First-principles data

ilmenite-type ZnTiO₃ by r²SCAN → lattice constant a 5.082 Å, lattice constant c 13.89 Å; vs experiment: a = 5.077, c = 13.92 Å (ecandrewsite (ilmenite type), powder)
PuCu2Si2 (I4/mmm) by PBEsol (remark: not the ground state) → lattice constant a 3.941 Å, lattice constant c 9.870 Å, density 9.258 g/cm³, mean distance to the nearest neighbour 2.484 Å, shortest distance between two atoms 2.338 Å